2H-aluminium nitride, Li<sub>Al</sub>, charge -2, no free-carrier scattering, 1e20 defects/cm³ / PBEsol (partly with r2SCAN force constants) + T-matrix and Boltzmann transport (remark: the same calculation in r2SCAN missed its lab check on dopants that give free carriers) / mean rate of pure mass-difference scattering of phonons by defects at 2 THz 0.069 ns⁻¹ / mean rate of pure mass-difference scattering of phonons by defects at 3 THz 0.33 ns⁻¹ / mean rate of pure mass-difference scattering of phonons by defects at 4 THz 1.0 ns⁻¹ / mean rate of pure mass-difference scattering of phonons by defects at 6 THz 5.0 ns⁻¹ / mean rate of pure mass-difference scattering of phonons by defects at 8 THz 26 ns⁻¹ / mean rate of pure mass-difference scattering of phonons by defects at 12 THz 92 ns⁻¹
β-gallium sesquioxide, Sc<sub>Ga</sub>, octahedral Ga site, neutral, 1e20 defects/cm³ / PBEsol (partly with r2SCAN force constants) + T-matrix and Boltzmann transport (remark: the same calculation in r2SCAN missed its lab check) / mean rate of pure mass-difference scattering of phonons by defects at 1.5 THz 0.059 ns⁻¹ / mean rate of pure mass-difference scattering of phonons by defects at 2 THz 0.22 ns⁻¹ / mean rate of pure mass-difference scattering of phonons by defects at 3 THz 0.89 ns⁻¹ / mean rate of pure mass-difference scattering of phonons by defects at 4 THz 6.9 ns⁻¹ / mean rate of pure mass-difference scattering of phonons by defects at 6 THz 13 ns⁻¹
bixbyite diindium trioxide, Fe<sub>In</sub>, S6-symmetric In site, charge +2, 3 unpaired electrons, no free-carrier scattering, 1e20 defects/cm³ / HSE06 (partly with r2SCAN force constants) + T-matrix and Boltzmann transport (remark: the same calculation in r2SCAN missed its lab check on dopants that give free carriers; leaves out scattering by the defect's spin or reorientation; the change in the bonds probably reaches beyond the atoms calculated) / mean rate of pure mass-difference scattering of phonons by defects at 0.5 THz 0.0038 ns⁻¹ / mean rate of pure mass-difference scattering of phonons by defects at 1 THz 0.059 ns⁻¹ / mean rate of pure mass-difference scattering of phonons by defects at 1.5 THz 0.29 ns⁻¹ / mean rate of pure mass-difference scattering of phonons by defects at 2 THz 0.98 ns⁻¹ / mean rate of pure mass-difference scattering of phonons by defects at 3 THz 9.6 ns⁻¹ / mean rate of pure mass-difference scattering of phonons by defects at 4 THz 22 ns⁻¹
rutile germanium(IV) oxide, Ga<sub>Ge</sub>, charge -1, no free-carrier scattering, 1e20 defects/cm³ / r2SCAN + T-matrix and Boltzmann transport (remark: this method missed its lab check on dopants that give free carriers) / mean rate of pure mass-difference scattering of phonons by defects at 1.5 THz 0.00025 ns⁻¹ / mean rate of pure mass-difference scattering of phonons by defects at 2 THz 0.00083 ns⁻¹ / mean rate of pure mass-difference scattering of phonons by defects at 3 THz 0.0051 ns⁻¹ / mean rate of pure mass-difference scattering of phonons by defects at 4 THz 0.027 ns⁻¹ / mean rate of pure mass-difference scattering of phonons by defects at 6 THz 0.28 ns⁻¹ / mean rate of pure mass-difference scattering of phonons by defects at 8 THz 0.23 ns⁻¹